Calculated properties

SnZnMgGeO₆ [R3], under 2 GPa pressure; RPBE; direction-averaged hole mass m$_h$ (harmonic mean) 2.381 m0
orthorhombic Si$_5$C$_7$ [Amm2], at 2 GPa; r2SCAN; calculated electronic band gap 0.00 eV